DFT results

Within PBEsol, Be2Pb5S5Se2 (space group Cm) is found to have an E_form of -0.53 eV/atom.

Within MACE-MPA-0 (machine-learned potential), PbHfS3 (space group R-3) is found to have an E_form of -1.13 eV/atom.

Within PET-OMat-S (machine-learned potential), Mo5Mn3 (space group P4/mmm) is found to have an E_form of 0.14 eV/atom.

WRe2S2Se2Te2 (space group P3m1) was studied in optB88-vdW (remark: doubtful: it includes the strain energy of another functional's geometry), where its E_form equals -0.17 eV/atom.